Boltzmann equation in r2SCAN predicts that NiCuF₆ [R3̄] (remark: without scattering by electrons or spins) has a ratio of κL in the most conductive direction to that in the least conductive at 300 K (Boltzmann transport, r²SCAN) of 1.48, a r2SCAN BTE phonon thermal conductivity κph in the direction of poorest heat conduction at 300 K of 4.66 W/m-K and a r²SCAN-calculated mean κph at 300 K of 5.47 W/m-K. r²SCAN gives Nb₃YO₉ [P2₁/m] an average volume per atom of 12.3 Å^3/atom. Boltzmann equation in r2SCAN gives ScGa3N4 [Cm] a r2SCAN BTE coherent share of κ_lat at 300 K of 0.00 %, a ratio of κL in the most conductive direction to that in the least conductive at 300 K (Boltzmann transport, r²SCAN) of 1.50, a r2SCAN BTE phonon thermal conductivity κph in the direction of poorest heat conduction at 300 K of 54.50 W/m-K, an average phonon linewidth-to-frequency ratio at 300 K from the Boltzmann transport equation with r2SCAN of 0.40 %, a Tr(κL)/3 at 300 K from DFT (r2SCAN) and the Boltzmann transport equation of 65.93 W/m-K and a direction-averaged κL (r2SCAN, 300 K, 20 nm grains) of 11.9 W/m-K. r²SCAN predicts that Pb₃NiSc₅ [P6₃/mcm] has a ratio of the second-largest to the largest principal plasma energy of 0.51, a total solar absorptance of a smooth, flat surface of 48 %, a visible light transmission (VLT) at 10 nm film thickness of 26 %, a plasmonic quality factor −ε1/ε2 at 300 nm of 0.00, a R at 300 nm of 47 % and a reflectance contrast between polarisations at 300 nm of 3 points. vdW-DF3-opt2 predicts that PtIr₃ [R3̄m] has a crystal density of 21.99 g/cm^3, a decomposition energy ΔEd (compound minus competing phases) of 37 meV atom⁻¹ and a DOS at the Fermi level of 1.16 per eV per atom. r²SCAN gives Ni₂YB₂C(112) [I4/mmm] (no spin) a surface energy per unit area of 1.67 J/m². G0W0 from r2SCAN gives AuRbS [Cmcm] an onset energy of fast electron-initiated impact ionization (G0W0) of 6.97 eV, a calculated G₀W₀ bandgap Eg entering the impact ionisation rates of 3.57 eV and an electron lifetime τ(Ec + 15 eV) from G_0W_0 of 0.71 fs. r²SCAN gives BaAl3Si [I4mm] a crystal density of 3.64 g/cm^3, a decomposition energy ΔEd (compound minus competing phases) of 48 meV atom⁻¹, a cohesive energy of the solid of 3.77 eV per atom and a DOS at the Fermi level of 0.31 per eV per atom. r2SCAN+rVV10 predicts that V3MoO6 [R3] has an incompressibility of 217 GPa. r2SCAN+rVV10 gives Cu2ZnSiSe2S2 [C2] a shear modulus of 34 GPa and an E of 91 GPa. HSE gives calcium-ferrite-type Ga₂CaO₄ a calculated direct gap Eg^dir of 5.22 eV. r2SCANh predicts that okayamalite (Ca₂SiB₂O₇) has a calculated direct gap Eg^dir of 7.69 eV, a crystal density of 3.33 g/cm^3 and a decomposition energy ΔEd (compound minus competing phases) of -2 meV atom⁻¹. HSE predicts that ordered CdSe₀.₇₅S₀.₂₅ [R3m] (temperature: 300) has a κL,c (300 K, BTE, HSE06) of 8.26 W/m-K. r²SCAN gives V₃GeC [Cmcm] a phonon-limited resistivity at 300 K along the most conductive direction (r2SCAN, with any spin-orbit correction) of 31.17 μΩ·cm. GGA-PBEsol gives Pr2Pt2In [P4/mbm] a formation enthalpy of -0.94 eV per atom. r2SCAN+rVV10 predicts that CuBiP₂Te₆ [R3̄] has a shear modulus of 13 GPa and an E of 33 GPa. r²SCAN gives AgMg2GaSe4 [I-42m] a net spin moment of 0.00 μB/atom. Boltzmann equation in the hybrid HSE06 predicts that chalcopyrite AlCuS₂ [I4̄2d] has a HSE06 BTE fraction of phonon thermal conductivity arising from intermode tunneling at 300 K of 2.23 %, an anisotropy factor κ_lat(max)/κ_lat(min) at T = 300 K from the BTE with the HSE06 hybrid functional of 1.02, a lattice contribution to the thermal conductivity at 300 K, minimized over direction (Boltzmann equation, HSE06 hybrid functional) of 5.99 W/m-K, a HSE06 mean relative line width of the phonon modes at 300 K from the Peierls-Boltzmann equation of 2.58 % and an orientation-averaged phonon thermal conductivity at 300 K calculated with the HSE06 hybrid functional of 6 W/m-K. r²SCAN gives ZnCu₂GeTeS₃(100) [P1] a surface energy per unit area of 0.40 J/m². r²SCAN predicts that NbPbO₃(211) [Imma] (remark: perhaps lowered by a distortion) has a surface energy per unit area of 0.63 J/m². r²SCAN gives CoTl₂F₅ [P4/mmm] an average volume per atom of 18.1 Å^3/atom. r²SCAN predicts that CrW₃B₄ [Amm2] has a crystal density of 13.44 g/cm^3, a decomposition energy ΔEd (compound minus competing phases) of 0 meV atom⁻¹, a cohesive energy of the solid of 6.91 eV per atom and a DOS at the Fermi level of 0.39 per eV per atom. r2SCAN+rVV10 gives TaTmO₄ [P2/c] a formation enthalpy of -3.66 eV per atom. r²SCAN gives InZr4Te8 [P-3m1] an incompressibility of 18 GPa. r²SCAN predicts that Cs2Hf(BO3)2 [R-3m] has a net spin moment of 0.00 μB/atom. HSE06 with independent particles, at long wavelengths predicts that InCrB₂O₆ [R3̄] has a static-limit birefringence Δn(0) at the HSE06 independent-particle level of 0.084 and a static refractive index (HSE06, independent-particle approximation) of 1.85. r2SCAN+rVV10, from the Fermi surface predicts that Bi₄Y₅Te [I4/m] has an average plasma frequency ωp of 3.11 eV. at 0 K, r2SCAN gives Ta2Te4O13 [Pc] a largest linear electro-optic coefficient at constant strain of 21.69 pm/V, a maximum clamped n³r/ε (ε along the applied field) of 3.53 pm/V and a n³r^S in the optimum orientation of 231.8 pm/V. r2SCAN+rVV10 with the gap of HSE06, with independent particles predicts that VPaO₅ [C2/c] has an imaginary refractive index k of the film at 365 nm of 0.00 and a 365 nm refractive index (RI) of the film of 2.26. r²SCAN gives Sn₄Rh₃ [C2/m] an average volume per atom of 20.0 Å^3/atom. r²SCAN gives Y4CoGe8 [Cm] a shear modulus of 55 GPa and an E of 136 GPa. r²SCAN gives La₄GeSe₃ [I4/mmm] a crystal density of 6.15 g/cm^3, a decomposition energy ΔEd (compound minus competing phases) of -4 meV atom⁻¹, a cohesive energy of the solid of 5.42 eV per atom and a DOS at the Fermi level of 0.40 per eV per atom.